{"formula": "zinc- and germanium-codoped wurtzite GaN, with 4.17% and 4.17% of cation sites occupied, respectively", "case": "fully relaxed, single Ga44Zn2Ge2N48 SQS", "xc": "r2SCAN+rVV10", "effective coordination number of gallium": 4.0, "average bond distance of Ga to its bonded neighbors [Å]": 1.943, "effective coordination number of zinc": 4.0, "average bond distance of Zn to its bonded neighbors [Å]": 2.016, "effective coordination number of germanium": 4.0, "average bond distance of Ge to its bonded neighbors [Å]": 1.878}
{"formula": "zinc- and zirconium-codoped wurtzite GaN, with 16.7% and 16.7% of cation sites occupied, respectively", "case": "(0001) film, biaxial strain ε = -2%, one quasi-random cation arrangement in a Ga32Zn8Zr8N48 cell", "xc": "r2SCAN+rVV10", "effective coordination number of gallium": 4.0, "average bond distance of Ga to its bonded neighbors [Å]": 1.937, "effective coordination number of zinc": 3.9, "average bond distance of Zn to its bonded neighbors [Å]": 2.015, "effective coordination number of zirconium": 3.9, "average bond distance of Zr to its bonded neighbors [Å]": 2.050}
{"formula": "wurtzite GaN with Sc on 41.7% of the cation sites", "case": "(0001) film at -1% biaxial strain, one quasi-random Ga28Sc20N48 cell", "xc": "r2SCAN+rVV10", "effective coordination number of gallium": 4.0, "average bond distance of Ga to its bonded neighbors [Å]": 1.958, "effective coordination number of scandium": 4.0, "average bond distance of Sc to its bonded neighbors [Å]": 2.070, "effective coordination number of nitrogen": 3.9, "average bond distance of N to its bonded neighbors [Å]": 1.997}
{"formula": "zinc and tantalum co-doped GaN, rocksalt phase, at 16.7% and 8.33% of the cation sites, respectively", "case": "fully relaxed, single Ga36Zn8Ta4N48 SQS", "xc": "r2SCAN+rVV10", "effective coordination number of gallium": 5.8, "average bond distance of Ga to its bonded neighbors [Å]": 2.105, "effective coordination number of tantalum": 5.7, "average bond distance of Ta to its bonded neighbors [Å]": 2.083, "effective coordination number of zinc": 5.8, "average bond distance of Zn to its bonded neighbors [Å]": 2.193}